According to r2SCAN meta-GGA, La₃Rh₉P₂ (space group P3̄m1) has a mean atoms-in-molecules (AIM) basin volume for La of 18.8 Å^3, a mean atoms-in-molecules (AIM) basin volume for Rh of 18.1 Å^3 and a mean atoms-in-molecules (AIM) basin volume for P of 12.1 Å^3. According to r2SCAN meta-GGA, Li₂Ta₂Ir₂GaAl (space group P4̄m2) has a mean atoms-in-molecules (AIM) basin volume for Li of 3.0 Å^3, a mean atoms-in-molecules (AIM) basin volume for Ta of 15.1 Å^3, a mean atoms-in-molecules (AIM) basin volume for Ir of 28.3 Å^3, a mean atoms-in-molecules (AIM) basin volume for Ga of 14.9 Å^3 and a mean atoms-in-molecules (AIM) basin volume for Al of 7.1 Å^3. At the r2SCAN meta-GGA level, Mg₂AgGa₉ (space group P4/mmm) shows a mean atoms-in-molecules (AIM) basin volume for Mg of 6.3 Å^3, a mean atoms-in-molecules (AIM) basin volume for Ag of 18.4 Å^3 and a mean atoms-in-molecules (AIM) basin volume for Ga of 20.2 Å^3. At the r2SCAN meta-GGA level, BaPdF₆ (space group R3̄m) shows a mean atoms-in-molecules (AIM) basin volume for Ba of 22.9 Å^3, a mean atoms-in-molecules (AIM) basin volume for Pd of 10.4 Å^3 and a mean atoms-in-molecules (AIM) basin volume for F of 13.8 Å^3.